First-principles data

| formula | case | method | remark | result |
|---|---|---|---|---|
| a (110) superlattice of rock-salt MgO and BeO | 1 and 1 cation planes in turn, stress-free, space group P21, pseudocubic axes a ≤ b | LDA | the same calculation in PBEsol on the r2SCAN+rVV10 structure missed its lab check; the rock-salt cell is probably only metastable | optical permittivity along a 3.01; optical permittivity along b 3.06; optical permittivity along c 3.09 |
| reactant complex of the gas-phase ligand exchange MoH2Cp2 + Al(C2H5)3 → MoH(C2H5)Cp2 + AlH(C2H5)2 | singlet | ωB97M-V//ωB97X-D3(BJ) | not checked against measurements | enthalpy at 298 K relative to the separated reactants -81.1 kJ/mol |
| F⁻ attack on Si(OH)2F-H in water with cleavage of the Si–H bond | 3 further explicit waters, etchant at 1 mol/L, associative path | DLPNO-CCSD(T)/CBS//B3LYP-D4 plus ωB97M-V/SMD solvation | this method missed its lab check | Gibbs energy of the reactant complex relative to the separated reactants (25 °C) 15.5 kJ/mol; Gibbs energy of the first transition state relative to the separated reactants (Si-F forms, 25 °C) 20.3 kJ/mol; Gibbs energy of the first intermediate relative to the separated reactants (adduct, 25 °C) 0.5 kJ/mol; Gibbs energy of the second transition state relative to the separated reactants (Si-H breaks, 25 °C) 82.6 kJ/mol; Gibbs energy of the second intermediate relative to the separated reactants (with the bond broken and a new group on the center, 25 °C) 67.6 kJ/mol; Gibbs energy of the third transition state relative to the separated reactants (2 H transfers, 25 °C) 71.0 kJ/mol |
| silicon (100) surface in the 2×1 reconstruction with one hydrogen atom bonded to each dimer atom | Al atom (in C4H10Al; bonded to 2 C, and to Si of the surface) of the adsorbed product of the step Si-H* + AlEt3 → Si-AlEt2* + C2H6, coverage 0.85 per nm² | PBEsol ΔSCF on r²SCAN+rVV10 geometries | not checked against measurements; the product may have lower forms | core-level Al 2p3/2 binding-energy shift (relative to Al bonded to 3 C in gaseous AlEt3) -1.06 eV |